formula & case & theory & remark & result \\
\hline
NH₂/NH-terminated amorphous Si₃N₄ (4.3 NH₂/nm², 4.3 NH/nm²) & reaction N-H* + Ti(NMe2)4 → N-Ti(NMe2)3* + HNMe2 (Ti(NMe2)4 = tetrakis(dimethylamido)titanium), supercell area 1.16 nm², p_gas = 10 Pa & transition-state theory on optB88-vdW//r²SCAN+rVV10 & r2SCAN+rVV10 missed its lab check on sticking probabilities; its edge-sharing tetrahedra may be unusually reactive; one patch of a glass that a learned potential made; the slab has a lower form & Arrhenius Ea of the reaction from the adsorbed state at 250 °C 0.45 eV; common logarithm of the forward reaction rate coefficient (per second, from the adsorbed state) at 250 °C 6.1; log10 of the reverse rate constant in s⁻¹ at 250 °C 10.3; log10 of the reaction probability at 250 °C -2.4 \\
diamond cubic elemental silicon & Zn–O defect pair (Zn_Si–Oᵢ), most stable configuration of each charge state & r²SCAN & - & minimum principal component of the elastic dipole tensor for q = 0 (positive = expansive) -10.8 eV; middle principal value of the elastic dipole tensor Pij at q = 0 (positive = expands the crystal) 10.4 eV; maximum eigenvalue of the elastic dipole tensor Pij for q = 0 (positive = expansive) 11.7 eV \\
gaseous InBr3 & - & r²SCAN+rVV10 & - & ΔE_dim per dimer, negative when the dimer is bound -1.27 eV \\
atomic carbon adsorbed on the Si-terminated (111) surface of CoSi₂ with 3.6 preadsorbed CO per nm² & in-plane cell area 1.12 nm² & optB88-vdW//rev-vdW-DF2 & the same calculation in rev-vdW-DF2 missed its lab check on clean surfaces; the surface itself rearranges & change in adsorbate binding energy from the clean surface (positive = weakened, negative = strengthened) 0.72 eV \\
NH(ad) on Rh(111) precovered with the same species at an areal density of 7.9 nm⁻² & in-plane cell area 1.01 nm² & rev-vdW-DF2 & - & net charge of the adsorbed species by Bader analysis -0.51 e; work function change upon adsorption, ΔΦ -0.15 eV; highest-frequency harmonic mode of the adsorbate 3298 1/cm \\
M-phase (P21/c) HfO₂ (1̄11) film with 5 layers of metal ions and vacuum on both sides & surface cell: 1 × 2, adsorbates: none & one-shot HSE06 on r²SCAN+rVV10 orbitals and geometries & not checked against measurements; the k-mesh can miss a band edge & ionisation energy I (mean of top and bottom faces) 7.60 eV; mean of the top- and bottom-surface EAs 2.16 eV; calculated energy band gap (counting any surface states) 5.44 eV \\
one O atom on free-standing monolayer h-BN with a single B vacancy & where it lands & r²SCAN+rVV10 & - & highest harmonic vibrational frequency of the guest (sheet fixed) 719 1/cm; frozen-sheet ν̃_harm of the 2nd highest guest mode 676 1/cm; fixed-sheet ν̃_harm of the 3rd highest guest mode 290 1/cm \\
the gas-phase reaction ZrCl3(NHMe) → ZrHCl3 + HN=CH2 & - & transition-state theory on PBE0-D3(BJ) & not checked against measurements; the saddle lies below the separated products & log10 of the high-pressure-limit rate constant in s⁻¹ at 200 °C -9.9; log10 of the high-pressure-limit rate constant in s⁻¹ at 300 °C -5.0; log10 of the high-pressure-limit rate constant in s⁻¹ at 400 °C -2.2 \\
amorphous Al2O3 with 7.2 OH per nm² & reaction aniline → NHPh* + H* (by N-H scission), 1.11 nm² cell & r²SCAN+rVV10 & one patch of a glass that a learned potential made; other bonds change too; the slab has a lower form & final-state (FS) bond length of the new H–O bond 0.98 Å; final-state (FS) bond length of the new N–Al bond 1.86 Å \\
SiO2 on Si(001) under 1.5% biaxial tension & Si atom (bonded to 3 O at 1.63 to 1.65 Å; 0.0 Å from the defect's centre; 3.6 Å into the amorphous SiO2 from the interface) at a Si dangling bond (backed by three O) (charge 0; spin moment 1 μB; 3.6 Å into the amorphous SiO2 from the interface) in a stack & HSE & one small model of the interface & silicon partial atomic charge (IAO scheme, ground state) 1.40 e \\
amorphous In-Zn oxide (In:Zn = 1:3) & O atom (bonded to 2 In and 2 Zn; 3.03 Å from the defect) at an O vacancy holding two H (charge +2; as one H on metal and a hydroxyl; the missing O was bonded to 1 In and 3 Zn; nearest metals Zn at 1.9 Å, Zn at 1.9 Å, In at 2.4 Å, Zn at 2.5 Å and Zn at 3.0 Å) & r²SCAN & such values missed their lab check; a learned potential made the glass & C_Q(¹⁷O) -1.73 MHz; asymmetry ηQ of the quadrupole coupling tensor 0.61 \\
gas-phase dissociative electron attachment e⁻ + MeSH → SMe + H⁻ & parent molecule: methanethiol & CCSD(T)//ωB97X-D3(BJ) & not checked against measurements & thermochemical threshold at 0 K 2.94 eV \\